Crystal; System; Theory; Remark; Result
β-Si3N4(0001) with 6.0 OH and 6.0 NH per nm²; recoil ejection of Si(OH) from the surface, kick along the outward normal to the group Si(OH) as a whole, which has 3 Si-N bonds to the surface and whose Si lies 1.31 Å below the highest atom, 1.50 nm² cell at 0 K; r2SCAN molecular dynamics; not checked against measurements; "outward kinetic energy left to the Si(OH) once it has escaped (estimated after a recoil of 22.09 eV) 1.77 eV; outward kinetic energy left to the Si(OH) once it has escaped (estimated after a recoil of 23.39 eV) 4.46 eV"
Si(100)-(2×1), with one OH and one H on each dimer, and every OH on the same side of the row; recoil ejection of Si(OH) from the surface, kick along the outward normal to the group Si(OH) as a whole, which has 3 Si-Si bonds to the surface and whose Si lies 2.04 Å below the highest atom, 1.18 nm² cell at 0 K; r2SCAN molecular dynamics; not checked against measurements; "outward kinetic energy left to the Si(OH) once it has escaped (estimated after a recoil of 8.674 eV) 0.40 eV; outward kinetic energy left to the Si(OH) once it has escaped (estimated after a recoil of 9.151 eV) 0.90 eV"